{"compound": "a-InGaZnO4 cooled at a rate of 270 × 10¹² K/s", "system": "Zn atom (bonded to 4 O; 2.51 Å from the defect) at interstitial H (charge -1; as a hydroxyl; nearest metals Zn at 2.4 Å, Zn at 2.5 Å, Ga at 2.5 Å, Zn at 2.9 Å and Zn at 3.1 Å)", "method": "HSE06 on r2SCAN geometries", "remark": "such values missed their lab check; a learned potential made the glass; metals trap two of the electrons, and in HSE06 such forms are almost never as stable as charge +1", "C_Q(⁶⁷Zn) [MHz]": 20.8}